Rb replacing Ba (Rb_Ba) in BaSe2S in No. 113 (1 in 8) was studied in DFT (PBEsol), where its substitution energy equals 2.87 eV.

Vanadium replacing Sn (site 2 of 2) in Sn4GeSe10 in No. 164 (1 in 12) was studied in rVV10, where its substitution energy equals -0.77 eV.

Within r²SCAN+D3(BJ), Sb substituting for Cd in Mg2CdZnSe4 in P3m1 (1 in 4) is found to have a substitution energy of 3.03 eV.

Ta substituting for Zr in ZrSiC2 in P3m1 (1 in 9) was studied in HSE06 hybrid DFT (remark: doubtful: it includes the strain energy of another functional's geometry), where its substitution energy equals 0.66 eV.

Ga replacing Ni (Ga_Ni) (next to 8 Al, 5 Ni and 1 Ru) in RuCo2Ni3Al6 in No. 25 (1 in 6) was studied in DFT (PBEsol), where its substitution energy equals 1.63 eV.

Within DFT (PBEsol), P substituting for S (site 2 of 3) in Hg2Zn4S3Se3 in P1 (1 in 6) is found to have a substitution energy of 1.64 eV.

Within DFT (PBEsol), Pb replacing Ge (Pb_Ge) in L12 Fe3Ge (1 in 8) is found to have a substitution energy of 2.55 eV.

Sb replacing Zr (Sb_Zr) (site 2 of 2) in Mg2Zr3O8 in No. 12 (1 in 6) was studied in HSE06 hybrid DFT (remark: doubtful: it includes the strain energy of another functional's geometry), where its substitution energy equals 7.78 eV.

Se replacing Te (Se_Te) (next to 3 Hg and 1 Mg) in MgHg2STe2 in No. 8 (1 in 12) was studied in DFT-LDA (remark: doubtful: it includes the strain energy of another functional's geometry), where its substitution energy equals -0.22 eV.

Al substituting for Zn in ZnInSn in F-43m (1 in 8) was studied in r²SCAN+SOC (remark: doubtful: it includes the strain energy of another functional's geometry), where its substitution energy equals 0.19 eV.

Te replacing Se (Te_Se) (next to 1 Cd and 3 Hg) in Cd2HgSSe2 in No. 156 (1 in 8) was studied in DFT (PBEsol), where its substitution energy equals 0.34 eV.

Within DFT (PBEsol), Ru replacing Ti (Ru_Ti) in gamma-titanium aluminide in No. 123 (1 in 16) is found to have a substitution energy of 0.11 eV.

Zr substituting for Y in YAG (Y3Al5O12) in Ia-3d (1 in 12) was studied in DFT (PBEsol), where its substitution energy equals 2.20 eV.

Cd substituting for Mg in Mg2Cu3Ge in P63/mmc (1 in 12) was studied in SCAN+rVV10 (remark: doubtful: it includes the strain energy of another functional's geometry), where its substitution energy equals 0.70 eV.

C replacing Si (C_Si) in stannite Cu2ZnSiTe4 in No. 121 (1 in 5) was studied in PET-MAD-S 1.6 (machine-learned potential), where its substitution energy equals 3.53 eV.

Cl replacing O (Cl_O) in hexalithium uranate in No. 166 (1 in 24) was studied in r2SCAN meta-GGA, where its substitution energy equals 1.90 eV.